Computed values

When lutetium scandium tungsten nitride (LuScW$_{2}$N$_{6}$) (R3) is calculated with r2SCAN+rVV10, the static dielectric constant ε$_{0}$ is 62.
When SrAl$_{2}$Si$_{2}$O$_{8}$ (P-3) is calculated with r²SCAN, the static dielectric constant ε$_{0}$ is 6.
We ran HSE06 on gold scandium oxide (AuScO$_{2}$) (R-3m) and found that its static dielectric constant ε$_{0}$ is 13.
When anatase TiO$_{2}$ (I4$_{1}$/amd) is calculated with r²SCAN, the static dielectric constant ε$_{0}$ is 47. In the lab, it shows a static permittivity of 30 (anatase).
When Ca$_{2}$TiGeO$_{6}$ (P2$_{1}$/m) is calculated with r²SCAN, the static dielectric constant ε$_{0}$ is 40.
When potassium tin oxide (K$_{2}$SnO$_{3}$) (Pnma) is calculated with r²SCAN, the static dielectric constant ε$_{0}$ is 8.
We ran r²SCAN on K$_{2}$Ca$_{3}$Si$_{3}$O$_{10}$ (C2/c) and found that its static dielectric constant ε$_{0}$ is 10.
When ZnGaTeCl3 (C2/m) is calculated with r2SCAN+rVV10, the static dielectric constant ε$_{0}$ is 7.
When monoclinic LuKRb2F6 is calculated with r²SCAN, the static dielectric constant ε$_{0}$ is 7.
When Rb$_{2}$TeS$_{4}$ (C2/m) is calculated with r2SCAN+rVV10, the static dielectric constant ε$_{0}$ is 14.
We ran r²SCAN on Ag$_{3}$SI (R3) and found that its static dielectric constant ε$_{0}$ is 14.
When NaPd2S3 (P63mc) is calculated with r2SCAN+rVV10, the static dielectric constant ε$_{0}$ is 15.